[rev-vdW-DF2//r2SCAN+rVV10] Ge(111) with a monolayer of H (one on each outermost Ge atom), etch step (*Ge)GeH2(OH) + HF(g) → *GeH + GeH2F(OH)(g) (HF breaking the last Ge-Ge back bond), computational cell spanning 1.25 nm² in the surface plane (remark: r2SCAN+rVV10 missed its lab check on barriers): reaction barrier measured from the adsorbed initial state = 1.86 eV, energy of the transition state with respect to the infinitely separated reactants = 1.34 eV, reverse activation energy relative to the adsorbed products = 1.57 eV
[RPBE//r2SCAN+rVV10] bare α-quartz SiO2(0001) closed by siloxane bridges, etch step (*O)3SiF + H2O(g) → (*O)2SiF(OH) + *OH (H2O breaking the Si-O back bond; once the site has reacted with 1 HF), computational cell spanning 1.44 nm² in the surface plane (remark: r2SCAN+rVV10 missed its lab check on barriers): reaction barrier measured from the adsorbed initial state = 1.34 eV, energy of the transition state with respect to the infinitely separated reactants = 1.38 eV, E_a,rev = 0.96 eV, overall energy barrier (largest rise from any state to a later one) = 1.38 eV
[rev-vdW-DF2//r2SCAN+rVV10] β-Si3N4(0001) with 6.0 NH2 and 6.0 NH per nm², reaction N-H* + N-B(NH2)2* → (N)2B(NH2)* + NH3 (condensation; following N-H* + BCl3 → N-BCl2* + HCl and then N-BCl2* + NH3 → N-BCl(NH2)* + HCl and then N-BCl(NH2)* + NH3 → N-B(NH2)2* + HCl; the grafted B is bonded to one NH of the surface), 1.50 nm² cell (remark: not checked against measurements; a higher saddle may lie on the way; the saddle covers only part of the step): barrier height ΔE‡ = 1.52 eV, reverse activation energy relative to the adsorbed products = 0.38 eV